Relaxed structures from a DFT study of these cases:
- an O vacancy with added 2 F near the interface of amorphous HfO2 on amorphous SiO2
- an O vacancy near the interface of amorphous HfO2 on amorphous SiO2

They can include metastable forms and reference structures, such as a clean host or a free molecule. Learned potentials proposed many of the starting structures, and made any amorphous part.

A periodic cell (F2Hf40O149Si35, charge +1, net moment 1 μB), relaxed in r2SCAN:
226
Lattice="11 0 0 0 11 0 0 0 24.3671" pbc="T T T"
O 3.836 5.861 0.018
Hf 7.932 7.455 0.054
Si 7.959 2.414 0.234
O 6.958 3.706 0.173
Hf 3.25 10.809 0.279
O 0.84 8.642 0.489
O 1.069 3.35 0.558
Hf 4.282 7.587 0.93
O 7.031 1.252 0.961
O 9.279 2.866 1.092
Hf 10.525 4.737 1.079
O 6.174 8.186 1.161
Hf 10.776 10.259 1.154
O 1.45 0.34 1.305
O 8.994 8.759 1.315
O 8.629 5.911 1.399
Hf 7.294 10.15 1.477
O 3.416 9.334 1.842
O 3.924 0.901 1.901
O 9.155 0.214 1.959
Hf 2.233 2.243 2.083
O 0.536 6.003 2.231
O 4.266 3.346 2.459
O 3.378 6.761 2.529
Hf 5.67 1.94 2.722
O 0.146 9.134 2.917
O 5.797 10.78 2.891
O 7.4 2.991 2.993
O 0.294 1.912 3.092
Hf 9.263 1.943 3.11
Hf 7.813 4.994 3.099
O 1.937 3.956 3.179
O 9.776 4.209 3.189
Hf 1.577 7.668 3.233
O 7.551 9.17 3.262
Hf 9.313 8.276 3.374
Hf 3.654 10.504 3.514
Hf 3.799 4.994 3.611
O 5.895 5.474 3.551
O 2.53 1.117 3.954
O 8.269 6.652 4.25
O 8.155 0.582 4.321
Hf 0.367 5.021 4.251
O 10.848 7.113 4.4
O 2.658 8.846 4.462
O 5.341 1.66 4.652
O 2.105 6.078 4.678
Hf 6.619 10.098 4.81
Hf 1.03 1.886 5.08
O 9.905 2.271 5.204
O 4.631 10.172 5.206
O 3.857 3.896 5.344
O 9.229 9.05 5.29
O 7.552 4.405 5.389
O 6.087 8.176 5.37
Hf 6.461 6.21 5.541
O 4.42 6.297 5.576
O 0.22 0.104 5.71
O 1.228 3.823 5.68
O 10.134 5.257 5.973
Hf 9.118 0.326 6.077
Hf 4.054 8.346 6.1
Hf 9.743 7.25 6.198
Hf 4.392 2.184 6.338
Hf 8.98 3.614 6.509
Hf 2.687 5.139 6.584
O 2.39 1.596 6.657
O 7.231 10.627 6.665
O 7.949 6.707 7.015
O 8.303 1.812 7.166
O 0.366 7.957 7.165
O 2.695 9.674 7.327
Hf 0.731 9.992 7.262
O 4.832 0.523 7.519
O 3.084 6.98 7.476
O 5.851 2.844 7.615
O 9.716 10.276 7.773
O 5.01 8.69 7.864
O 10.979 2.987 7.986
O 3.344 3.655 7.95
O 1.177 5.437 8.062
O 5.7 5.686 8.148
Hf 6.71 0.943 8.215
O 8.763 4.213 8.424
Hf 1.77 2.18 8.524
O 0.828 0.382 8.718
Hf 1.594 7.334 8.835
Hf 7.696 5.945 8.909
Hf 3.947 10.289 8.896
Hf 5.041 3.945 9.245
Hf 10.717 4.541 9.237
O 9.672 6.412 9.33
Hf 4.814 7.289 9.295
O 3.28 1.216 9.501
O 0.338 8.861 9.612
O 6.039 10.38 9.552
O 8.355 1.035 9.678
O 3.112 8.446 9.67
O 6.858 7.513 9.793
Hf 10.022 10.725 9.752
O 3.67 5.753 9.968
O 5.891 2.111 10.078
O 6.842 4.516 10.192
O 1.288 3.448 10.318
O 0.966 6.223 10.561
Hf 7.876 2.783 10.664
O 8.967 9.187 10.651
O 9.745 3.575 10.904
Hf 10.313 7.609 10.942
Hf 6.959 9.292 10.923
O 3.919 3.561 11.001
O 10.759 0.798 11.192
O 3.824 10.512 11.209
O 5.078 8.24 11.275
Hf 4.141 1.597 11.379
Hf 2.464 4.941 11.413
Hf 0.181 2.513 11.949
O 8.954 6.543 12.038
Si 4.084 9.213 12.104
O 7.186 10.721 12.228
O 2.318 1.804 12.366
O 7.763 2.256 12.524
O 0.177 8.066 12.655
O 5.315 1.443 12.948
O 2.809 8.601 12.936
O 0.918 4.241 13.006
F 7.218 8.054 13.003
Si 6.865 1.022 13.12
O 3.234 5.617 13.096
Si 8.324 6.947 13.439
O 5.029 9.638 13.396
O 0.298 1.792 13.845
Si 1.844 1.399 13.888
O 2.091 10.827 14.139
O 5.014 7.099 14.242
Si 10.953 7.64 14.182
O 9.632 4.093 14.345
O 7.615 5.764 14.265
Si 2.242 9.275 14.295
Si 4.106 5.75 14.414
Si 0.216 4.555 14.467
O 9.341 7.705 14.453
O 0.378 6.153 14.59
Si 5.085 8.629 14.624
O 7.208 0.726 14.683
O 5.001 4.426 14.659
O 9.409 10.125 14.849
O 2.775 2.192 14.931
O 1.013 8.576 15.023
Si 8.382 4.674 15.214
O 3.618 9.143 15.437
F 6.38 8.848 15.456
Si 8.321 0.07 15.634
O 7.227 3.688 15.8
O 3.373 6.073 15.847
O 0.763 4 15.9
Si 5.621 3.783 16.021
O 9.37 1.127 16.242
O 4.993 2.313 16.328
Si 3.407 1.987 16.4
O 9.124 5.374 16.462
O 3.051 0.451 16.825
Si 3.592 9.964 16.995
O 7.665 10.419 16.955
O 0.617 1.682 17.226
Si 1.084 3.234 17.289
O 5.137 4.746 17.261
Si 4.155 6.045 17.277
O 5.117 10.115 17.313
O 2.704 3.071 17.395
O 5.162 7.316 17.534
Si 10.187 1.079 17.634
O 2.71 8.989 17.883
Si 8.938 5.846 17.981
O 7.546 6.599 18.091
Si 6.526 10.269 18.058
O 3.042 6.321 18.426
O 10.168 6.799 18.383
O 10.338 10.685 18.449
O 9.444 2.09 18.645
O 0.378 3.846 18.641
Si 6.324 7.397 18.694
O 6.753 8.931 18.923
O 8.867 4.596 18.987
Si 2.693 7.81 19.025
O 6.445 0.51 19.069
Si 9.937 3.457 19.347
O 1.237 7.752 19.63
Si 10.696 7.368 19.794
Si 10.012 10.326 20.012
O 5.836 6.803 20.119
O 3.731 8.3 20.168
O 9.924 8.731 20.172
Si 7.172 0.64 20.508
O 8.601 10.918 20.469
O 7.34 2.215 20.776
O 9.81 3.203 20.954
O 10.462 6.272 20.973
O 0.137 10.969 20.993
Si 4.742 7.465 21.137
Si 8.389 2.99 21.726
O 6.303 10.93 21.659
O 3.86 6.298 21.816
O 7.739 4.41 22.133
O 5.481 8.475 22.172
Si 0.485 0.314 22.533
O 0.955 7.601 22.495
O 0.989 1.863 22.608
Si 10.586 6.664 22.556
O 5.12 4.208 22.739
O 2.504 4.132 22.784
Si 6.073 9.853 22.829
O 1.784 10.289 22.944
Si 3.795 5.129 22.953
O 9.293 7.488 23.022
O 8.495 2.103 23.095
Si 6.584 4.648 23.252
Si 1.639 8.658 23.474
Si 1.875 2.849 23.555
O 10.718 5.437 23.614
O 10.405 10.898 23.63
O 6.603 6.186 23.672
O 7.389 9.508 23.745
O 3.212 8.54 23.819
O 5.062 10.52 23.907
O 2.994 1.906 24.257

A periodic cell (F2Hf40O149Si35), relaxed in r2SCAN:
226
Lattice="11 0 0 0 11 0 0 0 24.3671" pbc="T T T"
O 7.037 3.664 0.093
Si 8.003 2.355 0.189
Hf 8.021 7.354 0.17
Hf 3.325 10.756 0.201
O 1.189 3.262 0.557
O 0.841 8.711 0.629
O 7.03 1.241 0.921
Hf 4.331 7.584 0.872
O 9.314 2.78 1.085
Hf 10.583 4.602 1.149
O 6.236 8.045 1.205
O 1.647 0.267 1.277
O 9.033 8.698 1.419
Hf 10.829 10.405 1.415
O 8.705 5.821 1.493
Hf 7.266 10.091 1.482
O 3.991 0.899 1.849
O 3.498 9.296 1.825
O 9.008 0.133 1.998
Hf 2.239 2.107 2.055
O 0.642 5.86 2.274
O 3.429 6.712 2.449
O 4.149 3.379 2.499
Hf 5.648 1.956 2.684
O 0.147 1.358 2.927
O 5.833 10.801 2.918
O 7.371 3.008 2.97
O 0.183 9.137 3.032
Hf 9.228 1.875 3.121
O 9.806 4.114 3.224
Hf 7.893 4.966 3.212
Hf 1.595 7.614 3.191
O 7.524 9.133 3.311
O 1.492 3.449 3.386
Hf 9.317 8.281 3.435
Hf 3.721 10.456 3.469
Hf 4.001 5.093 3.644
O 5.97 5.501 3.604
O 2.546 1.011 3.908
Hf 0.377 4.968 4.329
O 8.329 6.658 4.338
O 8.164 0.586 4.372
O 10.898 7.081 4.402
O 2.76 8.749 4.409
O 5.357 1.694 4.615
O 2.18 5.972 4.568
Hf 6.655 10.104 4.85
Hf 1.105 1.949 4.983
O 9.982 2.322 5.175
O 4.663 10.189 5.201
O 3.878 3.874 5.284
O 9.262 9.079 5.338
O 7.629 4.416 5.442
O 6.123 8.172 5.437
O 4.467 6.284 5.537
O 0.265 0.154 5.718
Hf 6.532 6.218 5.694
O 1.276 3.852 5.8
O 10.17 5.277 6.033
Hf 9.182 0.327 6.091
Hf 4.099 8.375 6.087
Hf 9.824 7.277 6.239
Hf 4.439 2.196 6.319
Hf 2.766 5.137 6.549
O 2.416 1.63 6.606
Hf 9.064 3.612 6.584
O 7.274 10.644 6.704
O 8.353 1.83 7.148
O 8.025 6.798 7.052
O 0.482 8.032 7.087
O 2.75 9.728 7.29
Hf 0.791 10.075 7.281
O 3.19 7.002 7.443
O 4.869 0.563 7.519
O 5.914 2.888 7.56
O 9.766 10.32 7.795
O 3.431 3.676 7.908
O 5.061 8.789 7.858
O 10.997 3.042 7.997
O 1.268 5.475 7.96
O 5.846 5.77 8.027
Hf 6.739 0.995 8.221
Hf 1.82 2.239 8.486
O 8.783 4.245 8.516
O 0.868 0.468 8.732
Hf 1.652 7.371 8.734
Hf 3.969 10.325 8.905
Hf 7.787 6.083 8.958
O 9.839 6.538 9.075
Hf 5.108 4.007 9.217
Hf 10.841 4.631 9.212
Hf 4.866 7.353 9.241
O 3.337 1.277 9.488
O 0.407 8.934 9.529
O 8.43 1.156 9.62
O 3.127 8.473 9.589
O 6.026 10.492 9.643
O 6.907 7.658 9.759
Hf 10.017 10.816 9.771
O 3.789 5.752 9.882
O 5.979 2.227 10.01
O 6.847 4.67 10.175
O 1.421 3.521 10.26
O 1.059 6.207 10.409
Hf 8.004 2.977 10.509
O 8.998 9.219 10.634
Hf 10.377 7.673 10.766
O 9.89 3.692 10.873
O 4.017 3.625 11.026
Hf 6.932 9.394 11.04
O 10.823 0.889 11.178
O 4.996 8.209 11.176
O 3.786 10.528 11.242
Hf 4.215 1.633 11.352
Hf 2.625 5.067 11.43
O 8.994 6.394 11.648
Hf 0.313 2.608 11.887
Si 4.165 9.24 12.132
O 7.63 10.924 12.087
O 2.418 1.897 12.352
O 7.872 2.514 12.38
O 0.441 7.76 12.403
F 7.292 7.881 12.647
O 5.527 1.429 12.793
O 5.573 9.646 12.946
Si 7.125 1.186 12.956
O 1.055 4.373 12.987
O 3.541 5.972 12.967
Si 8.419 6.786 13.077
O 3.09 8.766 13.251
O 0.374 1.94 13.793
Si 1.912 1.499 13.874
Si 0.042 7.591 13.942
O 7.666 5.707 13.978
O 9.416 7.646 13.995
O 2.134 10.949 14.125
Si 4.38 6.164 14.334
O 9.695 4.224 14.351
Si 0.299 4.624 14.45
O 5.43 7.456 14.358
Si 5.904 8.994 14.42
O 7.541 0.972 14.51
Si 2.208 9.41 14.492
O 5.122 4.74 14.618
O 0.491 6.22 14.65
O 0.722 8.831 14.686
O 2.838 2.29 14.919
O 7.376 9.371 14.984
Si 8.391 4.814 15.141
F 4.997 9.982 15.258
Si 7.779 10.852 15.631
O 3.547 6.448 15.714
O 7.235 3.881 15.806
O 0.75 3.97 15.861
O 2.864 9.171 15.933
Si 5.614 4.016 15.994
O 9.283 10.948 16.232
O 4.994 2.546 16.283
O 8.981 5.716 16.349
Si 3.451 2.087 16.401
O 0.368 1.486 16.847
O 6.794 0.136 16.873
O 3.211 0.591 16.921
Si 0.945 3.001 17.14
O 5.018 4.911 17.233
Si 4.29 6.378 17.164
Si 3.24 10.027 17.242
O 5.573 7.362 17.32
Si 10.071 0.691 17.442
O 2.544 2.984 17.405
O 4.698 9.764 17.846
Si 8.975 5.792 17.962
Si 6.144 10.378 18.121
O 9.18 1.819 18.219
O 3.244 6.842 18.304
O 2.267 9.416 18.384
O 0.2 3.482 18.502
O 10.324 6.505 18.476
O 7.773 6.649 18.52
O 8.746 4.338 18.612
Si 6.511 7.582 18.627
O 7.043 9.106 18.571
O 10.448 10.612 18.589
Si 9.702 3.127 19.035
Si 2.611 8.057 19.206
O 6.049 0.401 19.346
O 1.275 7.496 19.841
Si 10.713 7.198 19.881
O 5.804 7.195 20.028
Si 9.93 10.202 20.075
O 9.919 8.589 20.158
O 3.599 8.476 20.428
O 8.457 10.789 20.366
Si 7.038 0.509 20.603
O 9.639 2.924 20.653
O 7.192 2.087 20.84
O 10.435 6.16 21.102
Si 4.71 7.556 21.161
O 10.906 10.861 21.192
Si 8.347 2.868 21.64
O 3.948 6.232 21.69
O 6.316 10.837 21.871
O 7.785 4.331 22.025
O 5.462 8.386 22.35
O 0.957 1.849 22.603
Si 0.406 0.306 22.655
O 5.185 4.185 22.699
Si 10.613 6.573 22.663
O 0.976 7.511 22.659
O 2.565 4.093 22.751
Si 3.857 5.109 22.87
O 8.568 2.057 23.046
Si 6.16 9.711 22.988
O 1.713 10.268 22.982
O 9.365 7.442 23.133
Si 6.668 4.61 23.18
Si 1.946 2.79 23.5
O 6.739 6.133 23.626
Si 1.579 8.664 23.58
O 10.729 5.323 23.698
O 3.185 8.593 23.825
O 7.525 9.372 23.795
O 10.431 10.999 23.878
O 3.086 1.796 24.087
O 5.267 10.322 24.21
O 3.889 5.894 24.274

A periodic cell (F2Hf40O149Si35), relaxed in HSE06:
226
Lattice="11 0 0 0 11 0 0 0 24.3671" pbc="T T T"
O 7.024 3.656 0.088
Si 7.996 2.357 0.189
Hf 8.012 7.352 0.163
Hf 3.327 10.761 0.2
O 1.179 3.267 0.552
O 0.831 8.734 0.608
O 7.032 1.243 0.927
Hf 4.324 7.587 0.866
O 9.304 2.789 1.082
Hf 10.574 4.612 1.143
O 6.227 8.047 1.192
O 1.657 0.267 1.284
O 9.013 8.695 1.415
Hf 10.838 10.415 1.408
O 8.705 5.823 1.499
Hf 7.268 10.089 1.48
O 3.996 0.906 1.849
O 3.513 9.306 1.815
O 9.012 0.13 1.988
Hf 2.244 2.112 2.049
O 0.641 5.855 2.276
O 3.427 6.714 2.446
O 4.149 3.386 2.508
Hf 5.644 1.96 2.689
O 0.141 1.349 2.922
O 5.834 10.807 2.918
O 7.369 3.009 2.971
O 0.18 9.122 3.01
Hf 9.226 1.871 3.111
O 9.806 4.112 3.217
Hf 7.897 4.96 3.221
Hf 1.595 7.606 3.199
O 7.521 9.138 3.308
O 1.482 3.439 3.383
Hf 9.314 8.286 3.427
Hf 3.72 10.46 3.462
O 5.977 5.506 3.612
Hf 4.007 5.102 3.652
O 2.543 1.015 3.898
Hf 0.38 4.963 4.317
O 8.329 6.667 4.336
O 8.168 0.584 4.365
O 10.898 7.08 4.392
O 2.759 8.753 4.398
O 5.342 1.692 4.614
O 2.181 5.97 4.565
Hf 6.653 10.107 4.845
Hf 1.103 1.947 4.975
O 9.98 2.322 5.168
O 4.662 10.18 5.188
O 3.883 3.885 5.291
O 9.269 9.076 5.329
O 7.64 4.427 5.434
O 6.122 8.179 5.443
O 4.469 6.292 5.534
O 0.261 0.161 5.721
Hf 6.537 6.229 5.684
O 1.277 3.852 5.791
O 10.174 5.276 6.015
Hf 9.179 0.337 6.088
Hf 4.096 8.379 6.087
Hf 9.823 7.275 6.219
Hf 4.433 2.199 6.321
Hf 2.76 5.136 6.55
O 2.414 1.635 6.604
Hf 9.072 3.617 6.579
O 7.278 10.656 6.693
O 8.034 6.787 7.047
O 8.351 1.839 7.142
O 0.469 8.034 7.087
O 2.741 9.716 7.294
Hf 0.783 10.076 7.279
O 3.189 6.998 7.44
O 4.868 0.564 7.518
O 5.907 2.885 7.562
O 9.769 10.332 7.791
O 3.428 3.675 7.909
O 5.053 8.786 7.857
O 0.008 3.05 8.005
O 1.265 5.484 7.962
O 5.846 5.77 8.035
Hf 6.738 0.997 8.219
Hf 1.822 2.238 8.487
O 8.796 4.253 8.506
O 0.869 0.468 8.726
Hf 1.652 7.379 8.729
Hf 3.973 10.322 8.901
Hf 7.786 6.075 8.951
O 9.831 6.529 9.108
Hf 5.112 4.005 9.218
Hf 10.846 4.635 9.221
Hf 4.867 7.351 9.241
O 3.335 1.272 9.492
O 0.405 8.933 9.526
O 8.428 1.155 9.612
O 3.132 8.47 9.588
O 6.03 10.487 9.632
O 6.906 7.648 9.759
Hf 10.022 10.819 9.768
O 3.804 5.747 9.89
O 5.981 2.226 10.007
O 6.859 4.657 10.165
O 1.422 3.528 10.269
O 1.069 6.218 10.41
Hf 8.007 2.966 10.512
O 9.002 9.222 10.627
Hf 10.378 7.675 10.776
O 9.891 3.684 10.869
O 4.017 3.621 11.021
Hf 6.935 9.389 11.03
O 10.82 0.898 11.169
O 5.002 8.217 11.171
O 3.798 10.529 11.241
Hf 4.216 1.632 11.354
Hf 2.634 5.068 11.429
O 9.012 6.404 11.682
Hf 0.316 2.608 11.892
Si 4.172 9.243 12.132
O 7.623 10.919 12.079
O 2.42 1.9 12.361
O 7.876 2.501 12.379
O 0.433 7.766 12.416
F 7.307 7.887 12.661
O 5.532 1.426 12.787
O 5.578 9.639 12.946
Si 7.126 1.177 12.952
O 1.048 4.367 12.994
O 3.548 5.961 12.973
Si 8.43 6.795 13.103
O 3.095 8.773 13.246
O 0.375 1.937 13.792
Si 1.909 1.496 13.878
O 7.678 5.713 13.995
Si 0.045 7.591 13.954
O 9.423 7.652 14.024
O 2.125 10.946 14.112
Si 4.387 6.159 14.337
O 9.695 4.222 14.371
O 5.436 7.45 14.355
Si 5.913 8.985 14.415
O 7.544 0.958 14.503
Si 0.298 4.621 14.457
Si 2.212 9.413 14.487
O 5.128 4.738 14.624
O 0.49 6.215 14.65
O 0.735 8.823 14.695
O 2.831 2.274 14.932
O 7.381 9.366 14.981
Si 8.392 4.813 15.155
F 5.008 9.963 15.256
Si 7.784 10.844 15.627
O 3.559 6.446 15.716
O 7.233 3.881 15.812
O 0.755 3.972 15.865
O 2.868 9.188 15.928
Si 5.613 4.013 15.998
O 9.284 10.954 16.233
O 4.985 2.548 16.286
Si 3.446 2.084 16.412
O 8.978 5.711 16.364
O 0.363 1.495 16.848
O 6.8 0.121 16.867
O 3.208 0.594 16.943
Si 0.943 3.004 17.145
O 5.019 4.905 17.234
Si 4.292 6.368 17.167
Si 3.242 10.029 17.244
O 5.569 7.352 17.336
Si 10.07 0.7 17.44
O 2.539 2.983 17.412
O 4.7 9.767 17.842
Si 8.975 5.794 17.972
Si 6.147 10.372 18.115
O 9.183 1.826 18.217
O 3.241 6.825 18.301
O 2.275 9.4 18.378
O 0.199 3.482 18.506
O 10.319 6.513 18.482
O 7.772 6.648 18.525
O 8.752 4.342 18.622
Si 6.51 7.577 18.636
O 7.034 9.101 18.576
O 10.454 10.626 18.587
Si 9.702 3.128 19.039
Si 2.616 8.042 19.198
O 6.061 0.403 19.331
O 1.282 7.483 19.833
Si 10.719 7.205 19.882
O 5.814 7.189 20.038
Si 9.941 10.212 20.071
O 9.943 8.603 20.155
O 3.605 8.46 20.416
O 8.465 10.787 20.357
Si 7.043 0.497 20.592
O 9.627 2.922 20.654
O 7.188 2.07 20.848
O 10.436 6.174 21.104
Si 4.711 7.547 21.159
O 10.909 10.877 21.189
Si 8.338 2.861 21.641
O 3.949 6.224 21.683
O 6.319 10.806 21.844
O 7.77 4.319 22.021
O 5.45 8.376 22.354
Si 0.418 0.319 22.647
O 0.973 1.858 22.592
O 5.178 4.183 22.699
Si 10.61 6.59 22.663
O 0.966 7.532 22.652
O 2.566 4.096 22.755
Si 3.856 5.109 22.867
O 8.561 2.059 23.049
Si 6.153 9.703 22.977
O 1.721 10.28 22.97
O 9.356 7.447 23.13
Si 6.66 4.601 23.177
Si 1.944 2.798 23.503
O 6.742 6.12 23.626
Si 1.575 8.682 23.568
O 10.73 5.347 23.701
O 3.174 8.602 23.829
O 7.511 9.367 23.792
O 10.452 0.02 23.874
O 3.075 1.81 24.109
O 5.26 10.336 24.18
O 3.888 5.901 24.263
